compound  symmetry  system  functional  remark  binding energy (positive if they attract) [eV]
Ru  P63/mmc, hexagonal  W_Ru-N_i pair, supercell of 96 sites, pair distance 3.63 Å, 2 shared host neighbours, N with 6 neighbouring Ru  PBEsol on rescaled r2SCAN geometries  not checked against measurements; may not be converged with the k-mesh  0.030
Mo  Im-3m, cubic  Al-Ti complex formed by replacing two Mo atoms with one Al and one Ti, 108-site supercell, pair separation 3.10 Å, lattice-site separation 3.15 Å, 4 common host neighbors  RPBE on rescaled r2SCAN geometries  the same calculation in r2SCAN missed its lab check on indium's pairs in Cu and Ag  -0.094